First-principles data

formula & symmetry & case & theory & remark & result & experiment \\
\hline
Rb$_4$I$_3$BrF$_4$ & #38 & +1.5% [001] uniaxial strain & DFT-PBEsol & without LO-TO splitting & maximum zone-center phonon frequency (no LO-TO splitting) 263 cm⁻¹ & - \\
Cr2InB2 & Cmmm & +3% uniaxial strain along [010] & AM05 & - & calculated VBM–CBM gap 0.0 eV & - \\
TiNb2TaC4 & Pmmm & - & DFT-PBEsol & - & DOS near E$_F$ (about ±0.2 eV) 0.346 states/eV per atom; G$_H$ 221.1 GPa; VRH Young's modulus 537.0 GPa; ν (Hill average) 0.214; polycrystalline longitudinal sound velocity 8.246 km s⁻¹; speed of sound (shear waves, polycrystal) 4.973 km s⁻¹ & - \\
21R-SiC & #160 & uniaxial strain ∥ [1$\bar{1}$00]: +3.6%, transverse dimensions constant & DFT-PBEsol & - & lowest ω$_{opt}$(Γ) (< 0 if imaginary) 120.8 cm⁻¹; relative permittivity ε$_r$ (electronic contribution, averaged over directions) 7.287; static refractive index n(0) averaged over directions 2.700 & unstrained SiC (3C, F-43m): electronic permittivity = 6.52 (300 K); unstrained SiC (phase not stated): refractive index = 2.68 (average index) \\
CsRbBi$_2$S$_4$ & #5 & sheared by +2.4% between the [100] and [010] axes & PET-OMat-S (machine-learned potential) & - & lowest ω$_{opt}$(Γ) (< 0 if imaginary) 34.25 cm⁻¹ & - \\
Ba$_2$PtSe & #166 & - & PET-OMat-S+D3(BJ) (machine-learned potential) & - & elastic tensor component C$_{44}$ 30.59 GPa; ν (Hill average) 0.289; polycrystalline longitudinal sound velocity 3.146 km s⁻¹; speed of sound (shear waves, polycrystal) 1.714 km s⁻¹; Debye temperature derived from elastic moduli 175.1 K & - \\
ZrW$_5$N$_6$ & #164 & - & DFT-HSE06 & doubtful: it includes the strain energy of another functional's geometry & ΔE$_f$ 0.0 eV atom⁻¹ & - \\
Ag$_2$HgSiO$_4$ & #31 & - & DFT-HSE06 & - & calculated VBM–CBM gap 1.3 eV & - \\